First-principles data

Compound, Space group, Case, Functional, Result
Ca3Mg2Al, "P2/m, No. 10", -, r2SCAN meta-GGA, unit-cell parameter a 5.415 Å; unit cell dimension b 7.933 Å; c lattice constant 8.582 Å
CuMnZrS4, "Imma, No. 74", "N replacing S (N_S) (next to 1 Cu, 1 Mn and 2 Zr), substituted fraction x = 1/16", r2SCAN meta-GGA, unit-cell parameter a 7.168 Å; unit cell dimension b 7.263 Å; c lattice constant 9.953 Å; mean distance between the dopant and its 4 nearest neighbours 2.069 Å; relative change in volume per atom -3.689 %